Formula & System & Functional & Remark & Result \\
\hline
H$_3$O⁺-assisted hydrolysis of Si(CH$_2$SiH$_3$)(OH)$_2$–NHSiH$_3$ (a cluster mimicking SiCN) at the Si–N bond in water & 3 further explicit waters, etchant at 1 mol/L, associative path & PBE0-D3(BJ)/SMD//B3LYP-D4 & this method missed its lab check & reactant-complex free energy at 25 °C, referenced to the free reactants 16.4 kJ mol⁻¹; G$_{rel}$ of the 1st TS (forming Si–O bond, 25 °C, zero at separated reactants) 42.9 kJ mol⁻¹; G(adduct intermediate) − G(separated reactants) at 25 °C 31.9 kJ mol⁻¹; G(TS2) − G(separated reactants) for Si–N bond breaking with H transfer at 25 °C 42.0 kJ mol⁻¹; ΔG of the product complex vs. separated reactants (25 °C) -29.1 kJ mol⁻¹ \\
Si–H bond cleavage in SiH(SiH$_3$)$_2$-H (Si cluster model) by H2O in aqueous solution & 2 further explicit waters, in pure water, direct path with no adduct & ωB97M-V/SMD//B3LYP-D4 & this method missed its lab check & reactant-complex free energy at 25 °C, referenced to the free reactants 25.9 kJ mol⁻¹; relative Gibbs free energy of the TS for Si–O formation, Si–H cleavage and 3 H transfers at 25 °C (separated reactants = 0) 145.8 kJ mol⁻¹; ΔG of the product complex vs. separated reactants (25 °C) -26.4 kJ mol⁻¹ \\
Al–O bond-breaking reaction between HF$_2$⁻ and Al(OH)$_2$(H$_2$O)-OSi(OH)$_3$ (aluminum silicate in the cluster approximation) under aqueous conditions & 3 further explicit waters, etchant at 1 mol/L, a path on which the metal first binds the new group & PBE0-D3(BJ)/SMD//B3LYP-D4 & this method missed its lab check; includes the metal's uptake of water; the metal may hold too few waters; forms with a further bridge, which can be much lower, were left out & reactant-complex free energy at 25 °C, referenced to the free reactants -21.6 kJ mol⁻¹; G(TS1) − G(separated reactants) for Al–F bond formation with H transfer at 25 °C 4.8 kJ mol⁻¹; free energy of intermediate 1 (bond not yet cleaved, new ligand other than water bound to the metal) at 25 °C with respect to the separated reactants -57.1 kJ mol⁻¹; ΔG‡(TS2) with respect to the separated reactants for Al–F bond formation at 25 °C -26.4 kJ mol⁻¹; Gibbs free energy of the second intermediate (bond intact, new non-water ligand on the metal) relative to the separated reactants at 25 °C -87.3 kJ mol⁻¹; ΔG(separated reactants → TS3) at 25 °C with 3 H transfers in TS3 -30.1 kJ mol⁻¹ \\
the aqueous oxidation of the In-P bond of InCl2(H2O)-PH2 (a cluster model of InP) by Br2 & 3 further explicit waters, etchant at 1 mol/L, multistep oxidation & r2SCAN-D4/SMD//B3LYP-D4 & this method missed its lab check; includes the metal's uptake of water; the metal may hold too few waters & reactant-complex free energy at 25 °C, referenced to the free reactants 11.6 kJ mol⁻¹; Gibbs energy of the intermediate relative to the separated reactants (with the bond whole and no new group other than water on the metal after the oxidant has split, 25 °C) -165.2 kJ/mol; ΔG of the product complex vs. separated reactants (25 °C) -235.9 kJ mol⁻¹ \\
splitting of the silicon–bromine bond of Si(SiH$_3$)$_3$–Br (a cluster mimicking silicon etched with a halogen) by OH⁻ in water & 3 further explicit waters, etchant at 1 mol/L, direct path with no adduct & PBE0-D3(BJ)/SMD//B3LYP-D4 & this method missed its lab check & reactant-complex free energy at 25 °C, referenced to the free reactants 44.8 kJ mol⁻¹; ΔG of the product complex vs. separated reactants (25 °C) -79.1 kJ mol⁻¹ \\
the aqueous cleavage of the Si-O bond of Si(OSiH3)(CH3)2-OSiH3 (a cluster model of a low-k organosilicate) by HF with H3O⁺ & 3 further explicit waters, etchant at 1 mol/L, its parts already together, direct path with no adduct & LC-ωPBE-D3(BJ)/SMD//B3LYP-D4 & this method missed its lab check & reactant-complex free energy at 25 °C, referenced to the free reactants 31.5 kJ mol⁻¹; relative Gibbs energy of the TS at 25 °C (Si-F formation, Si-O cleavage and 3 H transfers, separated reactants = 0) 82.1 kJ mol⁻¹; ΔG of the product complex vs. separated reactants (25 °C) 15.2 kJ mol⁻¹ \\
aqueous cleavage of the B-O bond of B(OH)2-OSi(OH)3 (a cluster model of borosilicate glass) by HO2⁻ (keeping its O-O bond) & 3 further explicit waters, etchant at 1 mol/L, associative path & ωB97M-V/SMD//B3LYP-D4 & this method missed its lab check & reactant-complex free energy at 25 °C, referenced to the free reactants -12.9 kJ mol⁻¹; G$_{rel}$ of the 1st TS (forming B–O bond, 25 °C, zero at separated reactants) 7.5 kJ mol⁻¹; G(adduct intermediate) − G(separated reactants) at 25 °C -36.5 kJ mol⁻¹; Gibbs energy of the B–O cleavage transition state (TS2) at 25 °C measured from the reactants at infinite separation 13.1 kJ mol⁻¹; ΔG of the product complex vs. separated reactants (25 °C) -2.6 kJ mol⁻¹ \\
Ge–Si bond cleavage in GeH$_2$(SiH$_3$)-SiH$_3$ (a cluster model of SiGe) by aqueous F⁻ in the presence of NH$_4$⁺ & 3 further explicit waters, etchant at 1 mol/L, its parts already together, direct path with no adduct & LC-ωPBE-D3(BJ)/SMD//B3LYP-D4 & this method missed its lab check & reactant-complex free energy at 25 °C, referenced to the free reactants 28.1 kJ mol⁻¹; Gibbs energy of the first transition state relative to the separated reactants (Ge-F forms, Ge-O forms and Ge-Si breaks, 25 °C) 185.3 kJ/mol; relative free energy of the post-cleavage intermediate carrying a new group on its center (25 °C, sum of isolated reactants set to zero) 184.4 kJ mol⁻¹; relative free energy of the second transition structure (H transfer) at 25 °C, with the sum of the isolated reactants set to zero 181.7 kJ mol⁻¹; ΔG of the product complex vs. separated reactants (25 °C) 63.8 kJ mol⁻¹ \\
aqueous Ge-O scission with H$_3$PO$_4$ as the etching species (Ge(OH)$_2$F-OSiH$_3$ cluster for SiGe oxide) & 3 further explicit waters, etchant at 1 mol/L, associative path & LC-ωPBE-D3(BJ)/SMD//B3LYP-D4 & this method missed its lab check & reactant-complex free energy at 25 °C, referenced to the free reactants 16.5 kJ mol⁻¹; G$_{rel}$ of the 1st TS (forming Ge–O bond, 25 °C, zero at separated reactants) 25.3 kJ mol⁻¹; Gibbs energy change from the separated reactants to the first intermediate (adduct) at 25 °C -0.5 kJ mol⁻¹; relative free energy of the second transition structure (H transfer) at 25 °C, with the sum of the isolated reactants set to zero 18.1 kJ mol⁻¹; ΔG(IM2) relative to isolated reactants (adduct, T = 25 °C) 18.8 kJ mol⁻¹; Gibbs energy ΔG of the Ge–O bond-breaking transition state TS3 at 25 °C referenced to infinitely separated reactants 48.5 kJ mol⁻¹ \\
breaking of the Ge-O bond in Ge(OH)$_3$-OH with HF$_2$⁻ as the aqueous etching species & 3 further explicit waters, etchant at 1 mol/L, associative path & ωB97M-V/C-PCM//B3LYP-D4 & this method missed its lab check & reactant-complex free energy at 25 °C, referenced to the free reactants 4.9 kJ mol⁻¹; G$_{rel}$ of the 1st TS (forming Ge–F bond, 25 °C, zero at separated reactants) 16.2 kJ mol⁻¹; Gibbs energy change from the separated reactants to the first intermediate (adduct) at 25 °C -4.3 kJ mol⁻¹; ΔG(separated reactants → TS2) at 25 °C with 2 H transfers in TS2 14.6 kJ mol⁻¹; ΔG(IM2) relative to isolated reactants (adduct, T = 25 °C) 8.2 kJ mol⁻¹; Gibbs energy ΔG of the Ge–O bond-breaking transition state TS3 at 25 °C referenced to infinitely separated reactants 12.2 kJ mol⁻¹ \\
Si(NH$_2$)$_3$-NH$_2$ + HCl reaction in water (Si–N bond breaking, silicon nitride cluster model) & 3 further explicit waters, etchant at 1 mol/L, its parts already together, direct path with no adduct & r2SCAN-D4/SMD//B3LYP-D4 & this method missed its lab check & reactant-complex free energy at 25 °C, referenced to the free reactants -36.7 kJ mol⁻¹; ΔG(separated reactants → TS, 25 °C) for concerted Si–Cl formation and Si–N cleavage 17.3 kJ mol⁻¹; ΔG of the product complex vs. separated reactants (25 °C) -56.5 kJ mol⁻¹ \\
neutral Si–N hydrolysis of Si(NH₂)₃-NHSi(OH)₃ (Si3N4 cluster model) in water & neat H₂O, associative path, 3 added explicit H₂O & ωB97M-V/C-PCM//B3LYP-D4 & this method missed its lab check & reactant-complex free energy at 25 °C, referenced to the free reactants 4.8 kJ mol⁻¹; G(TS1) − G(separated reactants) for Si–O bond formation with H transfer at 25 °C 51.3 kJ mol⁻¹; Gibbs energy change from the separated reactants to the first intermediate (adduct) at 25 °C -2.8 kJ mol⁻¹; relative free energy of the second transition structure (H transfer) at 25 °C, with the sum of the isolated reactants set to zero 45.2 kJ mol⁻¹; ΔG(IM2) relative to isolated reactants (adduct, T = 25 °C) 3.1 kJ mol⁻¹; relative free energy ΔG of the adduct INT3 at 25 °C with the separated reactants as reference 33.3 kJ mol⁻¹ \\
H$_3$O⁺-assisted hydrolysis of Si(OH)$_2$F–OSiH$_3$ (a cluster mimicking SiO$_2$) at the Si–O bond in water & 4 further explicit waters, etchant at 1 mol/L, associative path & ωB97M-V/SMD//B3LYP-D4 & this method missed its lab check; probably too high, as the hydronium must stay beside the bond & reactant-complex free energy at 25 °C, referenced to the free reactants 20.2 kJ mol⁻¹; G$_{rel}$ of the 1st TS (forming Si–O bond, 25 °C, zero at separated reactants) 52.4 kJ mol⁻¹; Gibbs energy change from the separated reactants to the first intermediate (adduct) at 25 °C 44.2 kJ mol⁻¹; ΔG(IM2) relative to isolated reactants (adduct, T = 25 °C) 68.3 kJ mol⁻¹; G$_{rel}$ of the 3rd TS (H transfer, T = 25 °C, zero at separated reactants) 71.2 kJ mol⁻¹; relative free energy ΔG of the adduct INT3 at 25 °C with the separated reactants as reference 63.4 kJ mol⁻¹ \\
the aqueous cleavage of the Ti-N bond of Ti(OH)3-NHTi(OH)3 (a cluster model of the oxidised surface of a nitride of Ti) by acetic acid & 3 further explicit waters, etchant at 1 mol/L, a path on which the metal first binds the new group & r2SCAN-D4/SMD//B3LYP-D4 & this method missed its lab check; includes the metal's uptake of water; the metal may hold too few waters; forms with a further bridge, which can be much lower, were left out & reactant-complex free energy at 25 °C, referenced to the free reactants -27.9 kJ mol⁻¹; G$_{rel}$ of the 1st TS (forming Ti–O bond, 25 °C, zero at separated reactants) -9.7 kJ mol⁻¹; relative free energy of the pre-cleavage intermediate carrying a new non-aqua ligand on the metal (25 °C, sum of isolated reactants set to zero) -28.4 kJ mol⁻¹; Gibbs energy of the Ti–N cleavage transition state (TS2) at 25 °C measured from the reactants at infinite separation -14.2 kJ mol⁻¹; ΔG of the product complex vs. separated reactants (25 °C) -84.8 kJ mol⁻¹ \\
splitting of Si(OH)$_2$F–CH$_3$ (a cluster mimicking low-k organosilica) at the Si–C bond by OH⁻ under aqueous conditions & 3 further explicit waters, etchant at 1 mol/L, associative path & LC-ωPBE-D3(BJ)/SMD//B3LYP-D4 & this method missed its lab check & reactant-complex free energy at 25 °C, referenced to the free reactants -8.0 kJ mol⁻¹; G(TS1) − G(separated reactants) for Si–O bond formation with H transfer at 25 °C 45.3 kJ mol⁻¹; G(adduct intermediate) − G(separated reactants) at 25 °C 9.3 kJ mol⁻¹; second transition-state free energy at 25 °C for silicon–carbon bond cleavage with 2 hydrogen transfers, referenced to infinitely separated reactants 136.5 kJ mol⁻¹; ΔG of the product complex vs. separated reactants (25 °C) -99.1 kJ mol⁻¹ \\
acid-hydrolytic rupture of the Si–N linkage of Si(OH)$_2$F-NHSiH$_3$ (a molecular model of silicon nitride) by H$_3$O⁺ in aqueous media & 3 further explicit waters, etchant at 1 mol/L, associative path & ωB97M-V/C-PCM//B3LYP-D4 & this method missed its lab check & reactant-complex free energy at 25 °C, referenced to the free reactants 31.2 kJ mol⁻¹; G$_{rel}$ of the 1st TS (forming Si–O bond, 25 °C, zero at separated reactants) 37.4 kJ mol⁻¹; Gibbs energy change from the separated reactants to the first intermediate (adduct) at 25 °C 19.0 kJ mol⁻¹; relative free energy of the second transition structure (H transfer) at 25 °C, with the sum of the isolated reactants set to zero 25.2 kJ mol⁻¹; ΔG(IM2) relative to isolated reactants (adduct, T = 25 °C) 27.1 kJ mol⁻¹; Gibbs energy ΔG of the Si–N bond-breaking transition state TS3 at 25 °C referenced to infinitely separated reactants 36.8 kJ mol⁻¹ \\
aqueous cleavage of the B-O bond of [B(OH)3-OH]⁻ by H2O2 (keeping its O-O bond) & 3 further explicit waters, etchant at 1 mol/L, dissociative path & ωB97M-V/C-PCM//B3LYP-D4 & this method missed its lab check & reactant-complex free energy at 25 °C, referenced to the free reactants -14.5 kJ mol⁻¹; Gibbs energy of the first transition state relative to the separated reactants (B-O breaks and H transfer, 25 °C) 30.7 kJ/mol; Gibbs free energy of the intermediate (bond cleaved, nothing in its place) relative to the separated reactants at 25 °C -9.0 kJ mol⁻¹; ΔG‡(TS2) with respect to the separated reactants for B–O bond formation at 25 °C 17.6 kJ mol⁻¹; ΔG of the product complex vs. separated reactants (25 °C) -23.4 kJ mol⁻¹ \\
wet-etch reaction in which aqueous F⁻ breaks the Si-Si bond of silicon modeled as a Si(OH)$_3$-SiH$_3$ cluster & 2 further explicit waters, etchant at 1 mol/L, associative path & r2SCAN-D4/SMD//B3LYP-D4 & this method missed its lab check & reactant-complex free energy at 25 °C, referenced to the free reactants -8.0 kJ mol⁻¹; G$_{rel}$ of the 1st TS (forming Si–F bond, 25 °C, zero at separated reactants) 22.9 kJ mol⁻¹; Gibbs energy change from the separated reactants to the first intermediate (adduct) at 25 °C 9.8 kJ mol⁻¹; Gibbs energy change from the separated reactants to transition state 2 (Si–Si bond scission) at 25 °C 34.7 kJ mol⁻¹; Gibbs energy of the 2nd intermediate with respect to the infinitely separated reactants at 25 °C (bond ruptured, new group attached to the centre) 1.8 kJ mol⁻¹; G$_{rel}$ of the 3rd TS (H transfer, T = 25 °C, zero at separated reactants) -3.9 kJ mol⁻¹ \\
acid-hydrolytic rupture of the Si–N linkage of Si(OH)$_3$-NH$_2$ (a molecular model of silicon nitride) by H$_3$O⁺ in aqueous media & 1 further explicit water, etchant at 1 mol/L, associative path & LC-ωPBE-D3(BJ)/SMD//B3LYP-D4 & this method missed its lab check; with so few waters the separated reactants lie too high, so the etchant seems too reactive & reactant-complex free energy at 25 °C, referenced to the free reactants -27.2 kJ mol⁻¹; G$_{rel}$ of the 1st TS (forming Si–O bond, 25 °C, zero at separated reactants) -19.7 kJ mol⁻¹; G(adduct intermediate) − G(separated reactants) at 25 °C -29.8 kJ mol⁻¹; G(TS2) − G(separated reactants) for Si–N bond breaking with H transfer at 25 °C 11.2 kJ mol⁻¹; ΔG of the product complex vs. separated reactants (25 °C) -88.9 kJ mol⁻¹ \\
aqueous cleavage of the B-O bond of B(OH)2-OSi(OH)3 (a cluster model of borosilicate glass) by HF2⁻ with NH4⁺ & 3 further explicit waters, etchant at 1 mol/L, its parts already together, associative path & LC-ωPBE-D3(BJ)/SMD//B3LYP-D4 & this method missed its lab check & reactant-complex free energy at 25 °C, referenced to the free reactants 18.3 kJ mol⁻¹; G$_{rel}$ of the 1st TS (forming B–F bond, 25 °C, zero at separated reactants) 41.7 kJ mol⁻¹; Gibbs energy change from the separated reactants to the first intermediate (adduct) at 25 °C 14.9 kJ mol⁻¹; ΔG(separated reactants → TS2) at 25 °C with 2 H transfers in TS2 25.4 kJ mol⁻¹; ΔG(IM2) relative to isolated reactants (adduct, T = 25 °C) 25.2 kJ mol⁻¹; Gibbs energy ΔG of the B–O bond-breaking transition state TS3 at 25 °C referenced to infinitely separated reactants 45.4 kJ mol⁻¹ \\
aqueous cleavage of the Si-Si bond of Si(SiH3)(CH3)(OH)-SiH3 (a cluster model of silicon with carbon) by OH⁻ & 3 further explicit waters, etchant at 1 mol/L, associative path & ωB97M-V/SMD//B3LYP-D4 & this method missed its lab check & reactant-complex free energy at 25 °C, referenced to the free reactants -8.5 kJ mol⁻¹; G(TS1) − G(separated reactants) for Si–O bond formation with H transfer at 25 °C 42.5 kJ mol⁻¹; Gibbs energy change from the separated reactants to the first intermediate (adduct) at 25 °C 29.9 kJ mol⁻¹; Gibbs energy change from the separated reactants to transition state 2 (Si–Si bond scission) at 25 °C 44.3 kJ mol⁻¹; Gibbs energy of the 2nd intermediate with respect to the infinitely separated reactants at 25 °C (bond ruptured, new group attached to the centre) -11.7 kJ mol⁻¹; G$_{rel}$ of the 3rd TS (H transfer, T = 25 °C, zero at separated reactants) -3.9 kJ mol⁻¹ \\
Si–O bond cleavage by HF in the low-k organosilicate cluster model Si(OSiH$_3$)$_2$(CH$_3$)-OSiH$_3$ in aqueous solution & 3 further explicit waters, etchant at 1 mol/L, associative path & ωB97M-V/SMD//B3LYP-D4 & this method missed its lab check & reactant-complex free energy at 25 °C, referenced to the free reactants 33.4 kJ mol⁻¹; first transition-state Gibbs energy referenced to infinitely separated reactants (silicon–fluorine bond formation and 2 hydrogen transfers, 25 °C) 71.4 kJ mol⁻¹; G(adduct intermediate) − G(separated reactants) at 25 °C 68.4 kJ mol⁻¹; ΔG of the product complex vs. separated reactants (25 °C) 22.2 kJ mol⁻¹ \\
aqueous Al(OH)$_2$(H$_2$O)-NHAl(OH)$_2$(H$_2$O) + HF + H$_3$O⁺ reaction (Al–N cleavage, AlN cluster model) & 3 further explicit waters, etchant at 1 mol/L, its parts already together, a path on which the metal first binds the new group & PBE0-D3(BJ)/SMD//B3LYP-D4 & this method missed its lab check; includes the metal's uptake of water; the metal may hold too few waters; forms with a further bridge, which can be much lower, were left out & reactant-complex free energy at 25 °C, referenced to the free reactants -65.5 kJ mol⁻¹; G(TS1) − G(separated reactants) for Al–F bond formation with H transfer at 25 °C -18.8 kJ mol⁻¹; relative free energy of the pre-cleavage intermediate carrying a new non-aqua ligand on the metal (25 °C, sum of isolated reactants set to zero) -93.7 kJ mol⁻¹; G(TS2) − G(separated reactants) for Al–N bond breaking with H transfer at 25 °C -20.0 kJ mol⁻¹; ΔG of the product complex vs. separated reactants (25 °C) -122.0 kJ mol⁻¹ \\
aqueous cleavage of the Si-N bond of Si(OSi(OH)3)(OH)2-NHSiH3 (a cluster model of nitride with silica on it) by acid hydrolysis with H3O⁺ & 3 further explicit waters, etchant at 1 mol/L, associative path & LC-ωPBE-D3(BJ)/SMD//B3LYP-D4 & this method missed its lab check & reactant-complex free energy at 25 °C, referenced to the free reactants 24.2 kJ mol⁻¹; G$_{rel}$ of the 1st TS (forming Si–O bond, 25 °C, zero at separated reactants) 39.7 kJ mol⁻¹; Gibbs energy change from the separated reactants to the first intermediate (adduct) at 25 °C 19.6 kJ mol⁻¹; ΔG(IM2) relative to isolated reactants (adduct, T = 25 °C) 34.6 kJ mol⁻¹; Gibbs energy ΔG of the Si–N bond-breaking transition state TS3 at 25 °C referenced to infinitely separated reactants 45.9 kJ mol⁻¹; ΔG of the product complex vs. separated reactants (25 °C) -32.5 kJ mol⁻¹ \\
the aqueous cleavage of the Si-O bond of SiF-O at a corner of the cube Si8O12, whose other corners bear H (a cluster model of SiO2) by H3PO4 & 3 further explicit waters, etchant at 1 mol/L, associative path & LC-ωPBE-D3(BJ)/SMD//B3LYP-D4 & this method missed its lab check & reactant-complex free energy at 25 °C, referenced to the free reactants 22.7 kJ mol⁻¹; G$_{rel}$ of the 1st TS (forming Si–O bond, 25 °C, zero at separated reactants) 55.3 kJ mol⁻¹; G(adduct intermediate) − G(separated reactants) at 25 °C 22.7 kJ mol⁻¹; G(TS2) − G(separated reactants) for Si–O bond breaking with H transfer at 25 °C 69.2 kJ mol⁻¹; ΔG of the product complex vs. separated reactants (25 °C) 18.8 kJ mol⁻¹ \\
the aqueous cleavage of the Si-H bond of SiH(SiH3)2-H (a cluster model of silicon) by F⁻ & 1 further explicit water, etchant at 1 mol/L, associative path & LC-ωPBE-D3(BJ)/SMD//B3LYP-D4 & this method missed its lab check; with so few waters the separated reactants lie too high, so the etchant seems too reactive & reactant-complex free energy at 25 °C, referenced to the free reactants 24.6 kJ mol⁻¹; G$_{rel}$ of the 1st TS (forming Si–F bond, 25 °C, zero at separated reactants) 33.9 kJ mol⁻¹; G(adduct intermediate) − G(separated reactants) at 25 °C 20.9 kJ mol⁻¹; relative Gibbs energy of TS2 (Si-H cleavage and H transfer, 25 °C, separated reactants = 0) 83.2 kJ mol⁻¹; ΔG of the product complex vs. separated reactants (25 °C) -25.1 kJ mol⁻¹ \\
H$_2$SO$_4$-mediated Si–O bond hydrolysis in SiF$_3$–OSiH$_3$ (SiO$_2$ cluster model) in water & 3 further explicit waters, etchant at 1 mol/L, its parts already together, associative path & ωB97M-V/SMD//B3LYP-D4 & this method missed its lab check & reactant-complex free energy at 25 °C, referenced to the free reactants 26.7 kJ mol⁻¹; G$_{rel}$ of the 1st TS (forming Si–O bond, 25 °C, zero at separated reactants) 45.2 kJ mol⁻¹; Gibbs energy change from the separated reactants to the first intermediate (adduct) at 25 °C 27.3 kJ mol⁻¹; ΔG(IM2) relative to isolated reactants (adduct, T = 25 °C) 39.6 kJ mol⁻¹; G$_{rel}$ of the 3rd TS (H transfer, T = 25 °C, zero at separated reactants) 45.8 kJ mol⁻¹; relative free energy ΔG of the adduct INT3 at 25 °C with the separated reactants as reference 36.9 kJ mol⁻¹ \\
breaking of the Si-O bond by H2O attack on Si(CH$_3$)$_2$(OH)-OSiH$_3$ (a molecular model of low-k organosilicate) in aqueous media & 3 further explicit waters, in pure water, associative path & ωB97M-V/C-PCM//B3LYP-D4 & this method missed its lab check & reactant-complex free energy at 25 °C, referenced to the free reactants 19.4 kJ mol⁻¹; G(adduct intermediate) − G(separated reactants) at 25 °C 132.5 kJ mol⁻¹; ΔG of the product complex vs. separated reactants (25 °C) 28.3 kJ mol⁻¹ \\
aqueous cleavage of the Ga-O bond of [Ga(OH)3-OSi(OH)3]⁻ (a cluster model of a silicate of Ga) by water & 3 further explicit waters, in pure water, hydrolysis & ωB97M-V/C-PCM//B3LYP-D4 & this method missed its lab check; includes the metal's uptake of water; the metal may hold too few waters; forms with a further bridge, which can be much lower, were left out & reactant-complex free energy at 25 °C, referenced to the free reactants -9.7 kJ mol⁻¹; G(TS) − ΣG(isolated reactants) for Ga–O bond cleavage at 25 °C 68.0 kJ mol⁻¹; ΔG of the product complex vs. separated reactants (25 °C) 5.2 kJ mol⁻¹ \\
rupture of the silicon–carbon bond of the low-k organosilicate model compound SiF$_3$-CH$_3$ by the F⁻ anion in an aqueous medium & 2 further explicit waters, etchant at 1 mol/L, associative path & DLPNO-CCSD(T)/CBS//B3LYP-D4 plus ωB97M-V/SMD solvation & this method missed its lab check & reactant-complex free energy at 25 °C, referenced to the free reactants 36.4 kJ mol⁻¹; G(adduct intermediate) − G(separated reactants) at 25 °C -21.2 kJ mol⁻¹; Gibbs energy of the second transition state relative to the separated reactants (Si-O forms, Si-C breaks and H transfer, 25 °C) 117.5 kJ/mol; ΔG of the product complex vs. separated reactants (25 °C) -126.2 kJ mol⁻¹ \\
splitting of Si(CH$_3$)(OH)$_2$–OH (a cluster mimicking low-k organosilica) at the Si–O bond by HF$_2$⁻ under aqueous conditions & 3 further explicit waters, etchant at 1 mol/L, associative path & LC-ωPBE-D3(BJ)/SMD//B3LYP-D4 & this method missed its lab check & reactant-complex free energy at 25 °C, referenced to the free reactants 14.4 kJ mol⁻¹; G(TS1) − G(separated reactants) for Si–F bond formation with H transfer at 25 °C 70.9 kJ mol⁻¹; Gibbs energy change from the separated reactants to the first intermediate (adduct) at 25 °C 49.7 kJ mol⁻¹; ΔG(separated reactants → TS2) at 25 °C with 2 H transfers in TS2 57.4 kJ mol⁻¹; ΔG(IM2) relative to isolated reactants (adduct, T = 25 °C) 47.1 kJ mol⁻¹; relative free energy ΔG of the adduct INT3 at 25 °C with the separated reactants as reference 45.7 kJ mol⁻¹ \\
aqueous oxidation of the Si-B bond of Si(OH)3-BH3⁻ (a cluster model of boron-doped silicon) by peracetic acid & 3 further explicit waters, etchant at 1 mol/L, one-step oxidation & ωB97M-V/C-PCM//B3LYP-D4 & this method missed its lab check & reactant-complex free energy at 25 °C, referenced to the free reactants 15.3 kJ mol⁻¹; Gibbs energy of activation Δ‡G at 25 °C referenced to the separated reactants (Si–O and B–O bond making, Si–B and O–O bond breaking) 104.3 kJ mol⁻¹; ΔG of the product complex vs. separated reactants (25 °C) -493.3 kJ mol⁻¹ \\